Simulation summary

Formula & Space group & System & Theory & Remark & Result \\
\hline
RbLiCrO4 & P31c & H substituting for O (5-fold site), 1 in 24 & r2SCAN & - & M_tot per cell 1 μB; largest on-site spin moment 0.782 μB \\
Ca2TiPt3Si4 & P-4m2 & neutral Pt vacancy (4-fold site), 30-atom cell & r2SCAN & - & mean outward displacement of first-shell atoms from the defect site 0.094 Å; largest displacement magnitude among host-lattice atoms 0.098 Å \\
SnIn₃Au₄Sb₄ & Cm & Va_In⁰ defect (next to 4 Au, 3 Sb and 3 Sn), 36-atom cell, μ_i = μ_i(pure element) & HSE06 & doubtful: it includes the strain energy of another functional's geometry & defect formation enthalpy ΔH_f 0.28 eV \\
Ba2Sr2Zn & - & (001) film, about 13 Å thick (on the ordered crystal's own axes), with Ca for the outermost Sr & HSE06 & - & calculated VBM–CBM gap 0.00 eV \\
PtHf₂Ge₂ & C2/m & - & r2SCAN & - & lattice parameter a 10.01 Å; length of lattice vector b 4.038 Å; length of lattice vector c 9.834 Å; calculated density 13.09 g/cm3; mean nearest-neighbour distance 2.581 Å; lattice angle β of the conventional cell 117.1 deg \\
Ta₅B₂P & Fmmm & Sn_Ta defect (4-fold site), 1 out of 20 & r²SCAN+rVV10 & - & density of electronic states g(E) within roughly 0.4 eV on either side of the Fermi level 0.302 states/eV per atom \\
hafnium disulphide & - & Ti_Hf defect in a sheet, 25% Ti-doped & PBEsol & - & EA 5.55 eV \\
PbKF₂Br & Cmcm & (1 0 0)-oriented surface, 8.9-Å-thick slab & HSE06 & - & surface energy 0.28 J m-2 \\